First-principles data

HSE predicts that the (101) surface of Sc4ZrRu5 (P4/mmm) (12.5 Å film) has a density of states N(E) averaged over approximately E$_{F}$ ± 0.2 eV of 0.536 states/eV per atom.
r²SCAN gives Ta substituting for Hf in MgHfZrZn (P4mm) (1 in 8) a density of states N(E) averaged over approximately E$_{F}$ ± 0.4 eV of 0.677 states/eV per atom.
GGA-PBEsol gives a neutral vacant silver site (Vac$_\text{Ag}$) in MgPtPdAg (#47) (supercell of 32 atoms) a density of states N(E) averaged over approximately E$_{F}$ ± 0.4 eV of 0.448 states/eV per atom.
LDA gives a (110) slab of CoNiAs (#216) (film thickness 5.7 Å) (remark: doubtful: it includes the strain energy of another functional's geometry) a γ$_{surf}$ of 1.7 J m⁻².
GGA-PBEsol gives a (110) slab of NbMo$_{2}$ (#139) (film thickness 6.7 Å) a density of states N(E) averaged over approximately E$_{F}$ ± 0.2 eV of 1.002 states/eV per atom.
HSE predicts that carbon at the nitrogen position (C$_\text{N}$) (site 2 of 2) in Al$_{3}$NPAs (#1) (site fraction 1/4) has a calculated occupied-unoccupied gap of 0.000 eV.
r²SCAN gives a neutral vacant barium site (Vac$_\text{Ba}$) (12-fold site) in Ba$_{2}$SrMg (#99) (32-atom cell, chemical potentials of the pure elements) a formation energy E$_{f}$ of 0.8 eV.
GGA-PBEsol gives silicon at the aluminum position (Si$_\text{Al}$) in AuCu3-type UAl$_{3}$ (site fraction 1/24) (remark: not the ground state) an energy of substitution of -0.5 eV.
rev-vdW-DF2 gives ScSCl (#59) a calculated max. energy gap near E$_{F}$ of 1.919 eV and a calculated occupied-unoccupied gap of 1.919 eV.
GGA-PBEsol gives a (001) slab of HfVO$_{4}$ (#47) (film thickness 10.0 Å) a density of states N(E) averaged over approximately E$_{F}$ ± 0.2 eV of 0.323 states/eV per atom, a spin polarization around the Fermi energy of 100 % and a largest local spin magnetic moment μ$_{spin}$ of 1.062 Bohr magnetons.
HLE17 predicts that Ge substituting for Bi in FrRb2Au3Bi2 (R-3m) (1 in 8) (remark: doubtful: the moment doesn't fit the electron count, so bands are partly filled on this k-mesh) has a calculated max. energy gap near E$_{F}$ of 0.704 eV and a calculated occupied-unoccupied gap of 0.000 eV.
HSE predicts that a (100) slab of Ir$_{2}$CuO$_{6}$ (#136) (film thickness 4.5 Å) has a WF of 6.7 eV.
PBE0 gives Br substituting for Se (site 2 of 2) in Pb8S3Se4Te (P4/mmm) (1 in 8) (remark: doubtful) a total spin moment m$_{s}$ of the cell of 0.000 Bohr magnetons and a largest local spin magnetic moment μ$_{spin}$ of 0.001 Bohr magnetons.
r²SCAN predicts that a neutral vacant yttrium site (Vac$_\text{Y}$) (next to 12 Mg and 4 Y) in CaMg$_{8}$Y$_{3}$ (#156) (supercell of 36 atoms) has a mean radial displacement of the defect's first coordination shell (positive outward) of 0.015 Å and a largest atomic shift in the host crystal of 0.089 Å.
HSE gives the (100) surface of ScZr2Co (Pnma) (6.2 Å film) a WF of 3.4 eV.
BLYP gives a (110) slab of Hf$_{2}$RuRh (#123) (film thickness 6.8 Å) a γ$_{surf}$ of 1.5 J m⁻².
HSE03 predicts that a (101)-cut slab of Mn$_{3}$N$_{2}$ (around 11 angstroms thick, outermost manganese swapped out for iron) has a magnetization M of 1.8 μ_B/atom.
r²SCAN predicts that copper at the ruthenium position (Cu$_\text{Ru}$) in Sc$_{3}$Ru$_{3}$BP$_{2}$ (#189) (dopant: Cu, 16.7%) has a density of states N(E) averaged over approximately E$_{F}$ ± 0.4 eV of 0.325 states/eV per atom.
BEEF-vdW predicts that a (110)-cut slab of IrCu (~8 Å thick ({110} of the parent tetragonal lattice), outermost Cu replaced by Ni) has a magnetization M of 0.2 μ_B/atom.
r²SCAN gives URuGa (#189) a magnetization M of 0.7 μ_B/atom.
r²SCAN predicts that a (001) slab of NaCl-type PuSb (film thickness 12.3 Å) has a WF of 4.1 eV.
BEEF-vdW gives MgZnO$_{2}$ (#33) (remark: doubtful: it includes the strain energy of another functional's geometry) a formation enthalpy of -2.1 eV atom⁻¹.
GGA-PBEsol gives SrTiIr (#129) a formation enthalpy of -0.5 eV atom⁻¹.
SevenNet-0 (machine-learned potential) gives Y$_{3}$ScAl$_{4}$O$_{12}$ (#6) a polycrystalline shear wave velocity of 4.500 km s⁻¹ and a Debye temperature from elastic constants of 686.7 K.
r²SCAN gives KHgTlTe (#216) a formation enthalpy of -0.6 eV atom⁻¹.
GGA-PBEsol predicts that the (11-20) surface of ScPdGa (P-6m2) (13.1 Å film) has a calculated energy band gap of 0.0 eV.
r²SCAN0 predicts that Sn$_{3}$Ge$_{3}$Se$_{2}$Te$_{4}$ (#1) (remark: doubtful: the k-mesh, or the interpolation on it, may be too coarse) has a calculated max. energy gap near E$_{F}$ of 0.982 eV and a calculated occupied-unoccupied gap of 0.982 eV.
HSE gives a (100) slab of CeCuOS (#129) (film thickness 3.8 Å) an ionization potential of 4.7 eV.
r²SCAN predicts that a (001) slab of Ta$_{3}$Al (#63) (film thickness 9.3 Å) has a density of states N(E) averaged over approximately E$_{F}$ ± 0.2 eV of 0.723 states/eV per atom.
EAM (force field) gives FePd2Ni5 (I4/mmm) (remark: without LO-TO splitting) an ω$_{max}$(Γ) of 287 cm^-1.
rev-vdW-DF2 predicts that Mo substituting for Ta (next to 3 Ge, 5 Si, 2 Ta and 2 Ti) in Ta2Ti6Si5Ge3 (Pm) (1 in 4) has a density of states N(E) averaged over approximately E$_{F}$ ± 0.4 eV of 0.606 states/eV per atom.
GGA-PBEsol predicts that Re$_{6}$Fe$_{6}$Al$_{3}$Ga (#42) has a magnetization M of 0.6 μ_B/atom.